Calculated properties

## TiAl5 (space group Cm)
GAM results
energy of formation: -0.17 eV per atom

## Y5SbP4 (space group Immm), +4.5% shear strain between [010] and [001]
r2SCAN+rVV10+SOC results
theoretical band gap: 0.00 eV

## Mo3W5 (space group C2)
r2SCAN results
density: 15.85 g/cm³
mean distance to the nearest neighbour: 2.735 Å
lattice constant a: 5.470 Å
lattice constant b: 8.949 Å
lattice constant c: 5.479 Å
β of the conventional cell: 109.4 °

## Cd2Sn2BiAs3 (space group C2)
PBEsol results
remark: without LO-TO splitting
top optical phonon: 214 cm⁻¹